formula  symmetry  system  method  remark  result  observed
tetragonal silicon disulfide  I-42d  -  GLLB-SC  -  calculated energy band gap 5.49 eV  -
spinel cadmium chromium selenide  -  neutral chromium vacancy, 28 atoms per supercell  DFT (LDA)  -  total spin moment m_s of the cell 18 Bohr magnetons; maximum local spin moment 3.274 Bohr magnetons  -
monoclinic ordered In0.5Ga0.5P0.25Sb0.75  C2  -  PET-MAD-S 1.6+D3(BJ) (machine-learned potential)  -  bulk modulus B_0 52 GPa  -
monoclinic ordered Hf0.5Zr0.5O2  C2/m  -  PBE+D3(BJ)  -  unit-cell parameter a 10.78 angstrom; length of lattice vector b 3.246 angstrom; unit-cell parameter c 5.624 angstrom; density 6.591 g/cm³; mean nearest-neighbor separation 2.101 angstrom; interaxial angle β in the conventional cell 121.3 degrees  -
NiB  Cmcm  (001) surface, 5.9 Å film  DFT-PBEsol  -  E_surf 2.82 J m-2  -
trigonal PtSSe  P-3m1  sheet, layer number N = 1  PBE+D3(BJ)  doubtful  ionization potential 6.32 eV  -
orthorhombic barium chloride (010) surface  -  thickness t = 4.7 Å  DFT-PBEsol  -  EA 2.13 eV  -
InSe  R3m  sheet, 3 layers  PBE+D3(BJ)  -  energy of cleavage 0.32 J m-2  -
GeSiO4  Cmmm  (010) surface, 6.1 Å film  rigid-ion Morse (force field)  -  E_surf 1.68 J m-2  -
rhombohedral ordered Mg0.5Cd0.25Zn0.25O (11-20) surface  R3m  thickness t = 7.8 Å  DFT-PBE  -  EA 4.47 eV  -
rhombohedral indium oxide (0001) surface  -  thickness t = 9.8 Å  DFT (LDA)  -  ionization potential 6.91 eV  In2O3 (Ia-3): ionisation energy 8.15 eV
rhombohedral Al2PBi  R-3m  biaxially strained by -1.2% in the (0001) plane  DFT-PBEsol  -  electronic DOS in a window of about ±0.4 eV centered on the Fermi energy 0.383 states/eV per atom  -